First-principles data

crystal & symmetry & case & measured & method & shear modulus [GPa] & Young's modulus [GPa] \\
\hline
CaReMnB6 & No. 44 & - & - & DFT (PBE) & 147 & 358 \\
RhPdCd2 & No. 225 & - & - & r2SCAN meta-GGA & 55 & 145 \\
Y3PbB & No. 221 & - & - & r2SCAN meta-GGA & 53.9 & 127 \\
Sc2Ni3Be & No. 194 & - & - & r2SCAN meta-GGA & 64 & 166 \\
HfN & No. 194 & - & HfN (Fm-3m): shear modulus = 141 GPa (isotropic average); HfN (fcc, Fm-3m): Young's modulus = 530 GPa & r2SCAN meta-GGA & 190 & 464 \\
MgAl2TiO6 & No. 146 & - & - & r2SCAN meta-GGA & 124.7 & 315 \\
CrMoO4 & No. 12 & - & - & DFT (PBE) & 117 & 300 \\
GdAcO3 & No. 62 & - & - & r2SCAN meta-GGA & 60 & 156 \\
BaBe2N2 & No. 140 & - & - & r2SCAN meta-GGA & 64 & 159 \\
LaMnSb2 & P4/nmm & - & - & r2SCAN meta-GGA & 38 & 95 \\
K2HAsO4 & No. 4 & - & - & r2SCAN meta-GGA & 16 & 42 \\
TiCuGa & No. 194 & no spin & - & r2SCAN meta-GGA & 77 & 194 \\